First-principles data

| Crystal | Space group | System | Theory | Result |
|---|---|---|---|---|
| ordered Sc4.5In1.5N | P-3m1, No. 164 | - | r²SCAN | lattice constant a 6.347 Å; lattice constant c 7.791 Å |
| CdHg3STe3 | Pmm2 | Ag substituting for Cd, 1 in 4 | r²SCAN | lattice constant a 4.532 Å; lattice constant b 4.486 Å; lattice constant c 12.82 Å; mean distance from the doped site to its 4 nearest neighbours 2.679 Å; change in volume per atom -0.978 % |